Calculated properties

With DFT-r2SCAN, we obtain for CdHgZnTe3 in C2 an average volume per atom of 33 Å³/atom.

With r2SCAN+rVV10, we obtain for WMoO6 in #31 an average volume per atom of 12 Å³/atom.

Calculations on PtSeS in #14 with DFT-PBE (remark: doubtful: it relaxed to a cell whose proportions differ from the given one's by over 8%) yield an average volume per atom of 24 Å³/atom.

Calculations on zinc-blende SnC with DFT (LDA) yield an average volume per atom of 16 Å³/atom.

With DFT-PBEsol, we obtain for HfZrO4 in #14 an average volume per atom of 13 Å³/atom.

Calculations on Cu2ZnTiSe4 in #5 with DFT-PBEsol yield an average volume per atom of 21 Å³/atom.

Calculations on La2ZnHg in #225 with DFT-PBE yield an average volume per atom of 29 Å³/atom.

With DFT-PBE, we obtain for In2GaAlN4 in #156 an average volume per atom of 14 Å³/atom.